Calculated properties

[HSE] hafnium(IV) silicate in I4₁/amd, interstitial H atom next to La at the Hf position: total magnetic moment in charge state +2 = 2 μB, total magnetic moment in charge state +1 = 1 μB, total magnetic moment in charge state 0 = 0 μB, total magnetic moment in charge state -2 = 0 μB
[HSE] alpha-quartz silicon(IV) oxide, interstitial Au atom (remark: further charges may be stable): (+2/+1) thermodynamic transition level above the valence band edge = 0.68 eV, (+2/+1) thermodynamic transition level below the conduction band edge = 7.13 eV, (+1/-1) thermodynamic transition level above the valence band edge = 5.06 eV, (+1/-1) thermodynamic transition level below the conduction band edge = 2.75 eV
[r2SCAN with HSE06 band edges] Ba₂(BO₃)Br in P3̄m1, antisite O on the Br sublattice: PL band width W(300 K) for electron capture by the 0 state = 0.63 eV
[r²SCAN] Sc₃FeSi₃ in C2/m, (100) surface plane, outermost layer a half layer of Sc, subsurface a half layer of Si, a half layer of Si, a half layer of ScFe, a half layer of ScFe, a half layer of Si, Si, Sc, a half layer of Si, a half layer of Sc and Sc: tensile surface stress τ averaged over in-plane directions = 0.5 N/m
[r2SCAN with HSE06 band edges] ZnBeGe₂N₄ in I4̄, Sb at the Ge position, site 2d at 0 0.5 0.75, in equilibrium with the phases into which the crystal would decompose: E_f(q = +1, EF = E_VBM) = 0.49 eV
[r²SCAN] Ti₃Co₅B₂ in P4/mbm, (110) surface plane, outermost layer TiCo₂, subsurface B: vacuum work function = 4.20 eV
[r2SCAN+U] Co₃Sb₄O₆F₆ in R3: nearest-neighbour bond length d(Sb–O) = 1.99 Å, nearest-neighbour bond length d(Co–F) = 2.04 Å
[r²SCAN] Mg2NbRh3 in P-3m1, (10-10) surface, ending in MgRh over NbRh: vacuum work function = 3.89 eV
[r2SCAN+U] NiRh₀.₇₅Mn₀.₂₅F₆ in R3̄, random-alloy phase: average magnitude of the local Ni spin moment (atomic spheres) = 1.75 μB, average magnitude of the local Rh spin moment (atomic spheres) = 0.59 μB, average magnitude of the local Mn spin moment (atomic spheres) = 2.57 μB, average magnitude of the local F spin moment (atomic spheres) = 0.06 μB
[r²SCAN] CaIrIn₄ in Pmma, (001) surface plane, outermost layer Ca, subsurface 2 In: tensile surface stress τ averaged over in-plane directions = 1.4 N/m
[r²SCAN] Ag₄TeS₅ in I4/m, (101) surface plane, outermost layer a half layer of S, subsurface Ag, S and Ag: surface energy = 0.38 J/m^2
[r2SCAN+rVV10] wurtzite magnesium telluride: formation energy = -1.03 eV atom⁻¹; vs experiment: formation enthalpy = -209.2 kJ/mol, or -1.084 eV/atom (wurtzite, 298 K)
[r2SCAN with HSE06 band edges] orthorhombic barium metagermanate, N at the O position, site 4a at 0.21 0.29 0.95: PL band width W(300 K) for electron capture by the 0 state = 0.69 eV
[r²SCAN] BaPtSi in P2₁3, (110) surface plane, outermost layer Ba, subsurface BaPtSi: outward shift δz of outer Ba atoms with respect to mid-slab = -0.15 Å
[r²SCAN] La₂RhAl₃ in P6₃/mmc, (101̄1) surface plane, outermost layer La, subsurface La and 2 Al: vacuum work function = 2.12 eV
[r2SCAN with HSE06 band edges] BaP₁₀ in Cmc2₁, Si at the P position, site 4a at 0 0.41 0.22: number of unpaired electrons per defect of charge +1 = 0.00, number of unpaired electrons per defect of charge 0 = 1, number of unpaired electrons per defect of charge -1 = 0.00
[r²SCAN] columbite-type magnesium metavanadate, (110) surface plane, outermost layer O, subsurface O and V: outward shift δz of outer O atoms with respect to mid-slab = 0.04 Å
[r2SCAN+rVV10] InSiTe3 in P-31m, (10-13) surface, ending in Te over Te, SiTe, In, Te and Te: surface energy = 0.25 J/m^2
[r2SCAN with HSE06 band edges] Ba₂MgGa₂P₄ in C2/m, Ga-site vacancy, in the growth that favours it most (remark: further charges may be stable): midgap formation energy = 0.94 eV
[RPA+ on r2SCAN's orbitals] fluorite-type calcium difluoride, Ni hopping between interstitial positions, 2+ charge state, unpaired electrons: 2 (remark: this method missed its lab check): activation energy for 3D migration = 2.21 eV
[r²SCAN] CaCr₂Al₂₀ in Fd3̄m, (110) surface plane, outermost layer 3 Al (out of 5 Al), subsurface CrAl and, on the other side, outermost layer 2 Al, subsurface 2 Al (out of 5 Al) and CaCrAl₅: mean E_surf = 1.13 J/m^2, half the trace of the mean surface stress tensor (tensile positive) = 2.1 N/m
[r2SCAN+rVV10] CCPSe in C2: net magnetization = 0.30 Bohr magnetons per atom
[r²SCAN] La4Pd3Si in Pmm2, (001) surface, ending in La over Pd: vacuum work function = 2.55 eV
[r2SCAN+rVV10 with HSE06 band edges] diantimony trisulfide in C2/m, Sb-site vacancy, site 4i at 0.25 0 0.68, in the growth that favours it most (remark: further charges may be stable): E_f(q = +1, EF = E_VBM) = 0.51 eV, E_f(q = 0, EF = E_VBM) = 1.98 eV, E_f(q = -1, EF = E_VBM) = 2.08 eV, E_f(q = -3, EF = E_VBM) = 3.36 eV
[r²SCAN] CaCuO2 in P4/mmm, neutral O vacancy, O-rich: energy of formation = 2.64 eV
[r2SCAN+rVV10] chalcopyrite silver aluminum ditelluride, (110) surface plane, outermost layer Te, subsurface AgAl, from the bulk band edges: conduction band minimum below the vacuum level = 3.67 eV
[r2SCAN with HSE06 band edges] Mg₂NbN₃ in C2/c, O at the N position, site 4e at 0 0.1 0.25, in the growth that favours it most (remark: further charges may be stable): midgap formation energy = 0.24 eV
[HSE] CaCTeO₅ in Pbca, (010) surface plane, outermost layer O, subsurface Te, from the bulk band edges: ionization energy = 7.89 eV
[r²SCAN] distrontium silicate in Fddd, (111) surface plane, outermost layer Sr, subsurface O, from the bulk band edges: ionization energy = 3.39 eV
[r²SCAN] ScTe in P63/mmc, (10-10) surface, ending in Te (out of Sc2Te) over 2 Sc (out of Sc2Te) and 2 Te: surface energy = 0.56 J/m^2
[r2SCAN+rVV10 with HSE06 band edges] cadmium(II) telluride in P6₄22, antisite Te on the Cd sublattice: (0/-1) thermodynamic transition level above the valence band edge = 0.91 eV, (0/-1) thermodynamic transition level below the conduction band edge = 0.01 eV
[HSE] BN in P63/mmc, Ag migration by the interstitial mechanism, hexagonal, charge 0, unpaired electrons: 1: ΔEm for migration in the (0 0 1) plane = 0.07 eV